DFT results

1. supported Nb_2 cluster on bare m-HfO2(-111), best structure from the search, no reaction with the substrate: r2SCAN+rVV10 (remark: this method missed its lab check) energy per atom relative to the bulk metal 2.76 eV, binding energy per atom against free atoms (positive if bound) 4.00 eV
2. a 5-atom Pd cluster on bare RuAl(110), lowest form found, unreacted with the surface: RPBE (remark: the same calculation in r2SCAN+rVV10 missed its lab check; this method wrongly makes the bulk metal magnetic) energy per atom relative to the bulk metal -0.25 eV
3. adsorbed rhenium cluster of 3 atoms on single-layer WS2, best structure from the search, no reaction with the substrate: PBEsol (remark: the same calculation in r2SCAN+rVV10 missed its lab check; rests on an intact structure that is metastable against reacting with the surface) energy per atom relative to the bulk metal 4.26 eV, binding energy per atom against free atoms (positive if bound) 4.53 eV
4. supported W_3 cluster on bare IrO2(110), best structure from the search, no reaction with the substrate: PBEsol (remark: the same calculation in r2SCAN+rVV10 missed its lab check; may include a change of the surface itself; rests on an intact structure that is metastable against reacting with the surface; the thin slab distorts) energy per atom relative to the bulk metal 1.45 eV, binding energy per atom against free atoms (positive if bound) 7.69 eV
5. Pd_3/4H-SiC(0001) with each topmost Si atom capped by one H, energetically lowest form found, including reactive binding to the surface: r2SCAN+rVV10 (remark: this method missed its lab check; it reacts with the surface, and a lower structure may well be missing; this method wrongly makes the bulk metal magnetic) energy per atom relative to the bulk metal 1.07 eV
6. a 4-atom Mg cluster on bare GaN(10-10), lowest form found, unreacted with the surface: PBEsol (remark: the same calculation in r2SCAN+rVV10 missed its lab check) energy per atom relative to the bulk metal -0.01 eV, binding energy per atom against free atoms (positive if bound) 1.72 eV, energy to split into adsorbed clusters of 2 and 2 atoms 0.29 eV
7. a 4-atom Pd cluster on bare TaC(100), lowest form found, unreacted with the surface: RPBE (remark: the same calculation in r2SCAN+rVV10 missed its lab check; this method wrongly makes the bulk metal magnetic) energy per atom relative to the bulk metal 0.11 eV
8. 6-atom Zn nanocluster on adsorbate-free beta-Si3N4(0001), best structure from the search, no reaction with the substrate: r2SCAN+rVV10 (remark: this method missed its lab check; the surface is metastable, as it has a lower form; the flat form isn't level) energy per atom relative to the bulk metal -0.34 eV, binding energy per atom against free atoms (positive if bound) 2.03 eV, energy to split into adsorbed clusters of 4 and 2 atoms 0.29 eV, energy to split into adsorbed clusters of 3 and 3 atoms -1.82 eV
9. a 6-atom Ti cluster on α-cristobalite SiO2(101) with 2.4 OSiMe3 and 2.4 OH per nm², lowest form found, unreacted with the surface: r2SCAN+rVV10 (remark: this method missed its lab check; may include a change of the surface itself; an atom lies within the surface; a much lower form may have been missed; rests on an intact structure that is metastable against reacting with the surface; the program warned about an electronic state; the flat form may be barely stable, or a saddle; the heaped form may be barely stable, or a saddle; the flat form isn't level) energy per atom relative to the bulk metal 2.34 eV, binding energy per atom against free atoms (positive if bound) 2.54 eV
10. supported Ir_5 cluster on bare m-WO3(001), best structure from the search, no reaction with the substrate: r2SCAN+rVV10 (remark: this method missed its lab check) energy per atom relative to the bulk metal 2.47 eV, binding energy per atom against free atoms (positive if bound) 5.11 eV, energy to split into adsorbed clusters of 3 and 2 atoms 3.57 eV
11. cluster of 4 W atoms on the clean rutile TiO2(110) surface, best structure from the search, no reaction with the substrate: PBEsol (remark: the same calculation in r2SCAN+rVV10 missed its lab check; depends on the slab's thickness) energy per atom relative to the bulk metal 2.72 eV, binding energy per atom against free atoms (positive if bound) 6.43 eV
12. adsorbed ruthenium cluster of 4 atoms on single-layer MoTe2, best structure from the search, no reaction with the substrate: r2SCAN+rVV10 (remark: this method missed its lab check; rests on an intact structure that is metastable against reacting with the surface) energy per atom relative to the bulk metal 2.89 eV, binding energy per atom against free atoms (positive if bound) 3.78 eV, energy to split into adsorbed clusters of 2 and 2 atoms 3.43 eV
13. Al_2/1T-SnS2 (monolayer), best structure from the search, no reaction with the substrate: r2SCAN+rVV10 (remark: this method missed its lab check; rests on an intact structure that is metastable against reacting with the surface) energy per atom relative to the bulk metal 1.23 eV, binding energy per atom against free atoms (positive if bound) 2.51 eV